Formula, Symmetry, Functional, CIE L*, a* coordinate in CIELAB color space, Yellowness (b*), Chroma C*
ZrNiZnIn, #216, DFT-r2SCAN, 72, 0.00, -4, 4
Sc5Ir6Ga, Immm, DFT-r2SCAN, 77, 2, 17, 17
SnBi, #44, r²SCAN+rVV10, 94, -1, 2, 2